Calculated properties

formula; case; theory; Hirshfeld charge on the Mg atom [e]; Hirshfeld charge on the Cl atom [e]; Hirshfeld spin population on the Mg atom; Hirshfeld spin population on the Cl atom
gaseous MgPhCl⁺; doublet, rearranged, cation of: chloro(phenyl)magnesium; ωB97X-D3(BJ); 0.64; -0.30; 0.01; 0.00